Calculated properties

MgHfRe2Fe2 (space group Pm)
functional: DFT-PBEsol
average nearest-neighbor distance around Mg (CN = 16): 2.961 angstrom